At the LAK level, HfIr$_{2}$Sc$_{2}$ (P$\bar{3}$m1) (+0.75% axial strain in the [11$\bar{2}$0] direction) shows an electronic density of states near the Fermi level (within about 0.2 eV) of 0.568 states/eV per atom. At the PET-MAD-S 1.6 (machine-learned potential) level, As$_{3}$SbSn$_{2}$Zn$_{2}$ (C2) (remark: without LO-TO splitting) shows a highest phonon wavenumber at q = 0 (without LO–TO splitting) of 234 cm^-1. According to hybrid DFT (HSE06), CaCdGa$_{3}$ (I$\bar{4}$m2) has a calculated energy gap of 0.0 eV. At the CHGNet 0.3.0 (machine-learned potential) level, Ti4Ni4In2BiSb (I-4) (-1.5% biaxial strain in the (001) plane) (remark: without LO-TO splitting) shows a highest phonon wavenumber at q = 0 (without LO–TO splitting) of 239 cm^-1.